First-principles data

CrS2 (R-3m); DFT (r2SCAN) (remark: doubtful); calculated bandgap 0.00 eV
orthorhombic GaBiPAs (Pmm2); hybrid DFT (HSE06); calculated bandgap 0.00 eV